* MoOF3 on the (321) surface of molybdenum: rev-vdW-DF2 (remark: this method missed its lab check on binding energies) Gibbs free energy change on adsorption (harmonic) at 200 °C and 10 Pa -3.76 eV, Gibbs free energy change on adsorption (harmonic) at 300 °C and 10 Pa -3.44 eV, Gibbs free energy change on adsorption (harmonic) at 400 °C and 10 Pa -3.13 eV
* complexation of aqueous [Hf(OH)4(H2O)2] by H2O2 to form [Hf(HO2)(OH)3(H2O)2] with loss of H2O, ligand, in any protonation state: peroxide: r2SCAN-D4/SMD//B3LYP-D4 with no outer waters (remark: not checked against measurements, and ωB97M-V/SMD's mean absolute error on binding constants is 8.1 log units) log Keq at 25 °C 1.1
* polar orthorhombic (Pca21) ZrO2 with Y on 12.5% of the cation sites and compensating vacancies on 3.12% of the O sites, with the dopants filling adjacent cation planes in turn, normal to the polar phase's b axis, stress-free, Zr28Y4O62 cell: r2SCAN+rVV10 (remark: the polar phase is strongly distorted) effective CN of Y 6.9, mean bond length at Y sites 2.287 angstrom, effective CN of Zr 6.5, mean bond length at Zr sites 2.141 angstrom, effective CN of O 3.4, mean bond length at O sites 2.154 angstrom
* rearranged form of bare β-Si3N4(0001), recoil ejection of N from the surface, kick 50° from the outward normal at a random open azimuth to the N atom, which has 2 N-Si bonds to the surface and is outermost, 1.50 nm² cell at 0 K: PBEsol on r2SCAN geometries (remark: not checked against measurements) unrelaxed removal energy of neutral N (all atoms fixed) 8.00 eV